We ran HSE06 on r2SCAN geometries on an O atom (bonded to 1 In and 2 Ga; to 2 In and 2 Ga without the defect; 3.06 Å from the defect) at interstitial H (charge -1; as H on metal; nearest metals Zn at 1.6 Å, Zn at 1.7 Å, In at 3.2 Å, In at 3.2 Å and Ga at 3.3 Å) in a-InGaZnO$_4$ (remark: such values missed their lab check; a learned potential made the glass; usually not the lowest form at this charge) and found that its ¹⁷O QCC (C_Q) is 3.67 MHz.